Computed values

non-crystalline In–Ga–Zn oxide with [In]:[Ga]:[Zn] = 3:1:1, O atom (of those within 4 Å) whose 1s level changes most at an O vacancy holding one H (charge +1) by LAK on r2SCAN geometries (remark: such values missed their lab check; a learned potential made the glass; some sites include a lasting rearrangement of the glass) -> site-averaged magnitude of C_Q for ¹⁷O coordinated to 3 In and 1 Ga (4 sites) 2.00 MHz
indium gallium oxide (amorphous, 1 In per 2 Ga), O atom (of those within 4 Å) whose 1s level changes most at an O vacancy holding one H (charge +1) by HSE06 on r2SCAN geometries (remark: such values missed their lab check; a learned potential made the glass; some sites aren't minima in HSE06; some sites include a lasting rearrangement of the glass) -> mean absolute nuclear quadrupole coupling constant C_Q of oxygen-17 across 24 sites 5.02 MHz, unsigned ¹⁷O QCC (C_Q), min. over 24 sites 2.27 MHz, ¹⁷O C_Q magnitude (max of 24 sites) 6.92 MHz, spread (1 s.d.) in the absolute value of the nuclear quadrupole coupling constant C_Q of ¹⁷O among 24 sites 1.34 MHz, mean ¹⁷O abs(C_Q), 6 sites bonded to 3 Ga 5.66 MHz, site-averaged magnitude of C_Q for ¹⁷O coordinated to 2 In and 1 Ga (3 sites) 5.78 MHz
gallium zinc oxide (amorphous, 1 Ga per 5 Zn), O atom (of those within 4 Å) whose 1s level changes most at interstitial H (charge -1) by DFT-r2SCAN (remark: such values missed their lab check; a learned potential made the glass; some sites include a lasting rearrangement of the glass; most sites probably have a lower form) -> mean ¹⁷O abs(C_Q), 9 sites bonded to 4 Zn 2.83 MHz
indium zinc oxide (amorphous, 1 In per 2 Zn), O atom (of those within 4 Å) whose 1s level changes most at an O vacancy (charge +2) by LAK on r2SCAN geometries (remark: such values missed their lab check; a learned potential made the glass; some sites aren't minima in HSE06; some sites include a lasting rearrangement of the glass) -> site-averaged magnitude of C_Q for ¹⁷O coordinated to 1 In and 3 Zn (10 sites) 2.68 MHz, mean ¹⁷O abs(C_Q), 5 sites bonded to 4 Zn 2.88 MHz